First-principles data

formula & symmetry & system & method & formation energy [eV] \\
\hline
orthorhombic TaWMo$_{4}$P$_{6}$ & Pmm2 & neutral P monovacancy (site 2 of 4), 24-atom cell, from the pure elements & PBEsol & 3.24 \\